DFT results

crystal, system, theory, remark, lower limit of log10 of the uptake rate on TiN(100) over that on Si3N4 (150 °C), lower limit of log10 of the uptake rate on TiN(100) over that on Si3N4 (250 °C), lower limit of log10 of the uptake rate on TiN(100) over that on Si3N4 (350 °C), upper limit of log10 of the uptake rate on TiN(100) over that on Si3N4 (150 °C), upper limit of log10 of the uptake rate on TiN(100) over that on Si3N4 (250 °C), upper limit of log10 of the uptake rate on TiN(100) over that on Si3N4 (350 °C)
"TiN(100) (bare) vs. a-Si3N4 (NH2: 4.3 nm⁻², NH: 4.3 nm⁻²)", "initial uptake of tricarbonyl(1,3-cyclohexadiene)ruthenium after the inhibitor butanal (100 Pa; a layer with a one-molecule gap in each cell wherever it stays), precursor pressure of 10 Pa", transition-state theory on r2SCAN+rVV10 (no better than guessing on published processes), "this method missed its lab check on sticking probabilities; first steps on ideal surfaces, not a film's selectivity; one patch of a glass that a learned potential made; the limits are for a further step that takes 1 s or no time; the slab has a lower form; this approach missed its lab check on selectivity; uptake on TiN(100) is rough", -8.4, -7.0, -6.1, -5.2, -4.6, -4.2